Computed values

With ωB97X-D3(BJ), we obtain for the reactant complex of the gas-phase ligand exchange NbBr5 + Al(N(CH3)2)3 → Nb(N(CH3)2)Br4 + Al(N(CH3)2)2Br (singlet) a Nb-Br internuclear distance for the bond broken in going from reactants to products of 2.51 Å, a niobium-bromine bond order from Mayer analysis for the bond that the reaction breaks of 1.00, an Al-N internuclear distance for the bond broken in going from reactants to products of 1.82 Å, an aluminum-nitrogen bond order from Mayer analysis for the bond that the reaction breaks of 0.98, a separation of the niobium and nitrogen atoms between which the reaction forms a bond of 4.01 Å and a Mayer bond order of the new Nb–N bond made by the reaction of 0.06.